First-principles data

[r²SCAN] pyrochlore Sc2Ge2O7: theoretical density = 5.19 g/cm3, energy above the convex hull of competing phases = -10 meV atom⁻¹, cohesive energy (E_coh) = 5.99 eV per atom
[the RPA on formation and cohesion (on r2SCAN's orbitals)] SiTe in Cmc21: E_f (RPA) = -0.04 eV per atom, RPA cohesive energy = 3.39 eV per atom
[r2SCAN+rVV10] SnI2Cl2 in C2/c, No. 15, (10-1) surface: surface formation energy = 0.11 J m-2
[r²SCAN] TiGeO4 in Cmmm, No. 65, (100) surface: surface formation energy = 0.81 J m-2
[diffusion Monte Carlo on cohesion (with LDA's fixed nodes, against r2SCAN)] AlBaSi5O2N7 in P1, No. 1: diffusion Monte Carlo correction to the cohesive energy = 0.06 eV per atom
[PBEsol+DMFT at 600 K with U = 10 eV, paramagnetic] tetragonal spinel Mn2CdO4, u: 10.0, double counting: following, bands: pbesol, kelvin: 600: DMFT bandgap Eg in the PM phase = 2.7 eV, largest long-time local moment (z component, paramagnetic DMFT) = 3.93 μB, largest equal-time local moment ⟨m_z²⟩^(1/2) from dynamical mean-field theory (DMFT) = 4.00 μB
[r²SCAN] IrPr2B10 in Pbam, No. 55: heat of formation = -0.64 eV per atom
[r2SCAN+rVV10] SnBeSb2 in I-42d, No. 122: magnetic moment per atom = 0.00 μ_B/atom